Computed values

Task: estimate the r²SCAN+rVV10 result for the etch step (*N)2(*NH)SiH + HF(g) → (*N)2SiHF···*NH2 (HF adding across the Si-N back bond (to *NH)) on β-phase Si3N4(0001) with 6.0 Si-H and 6.0 NH per square nanometre (A_cell = 1.50 nm²) (remark: charges from the smooth valence density).
Answer: sum of the Bader charges of the atoms from the gas phase at the TS -0.24 e and combined Bader charge of the atoms originally in the gas phase, with the products still adsorbed -0.40 e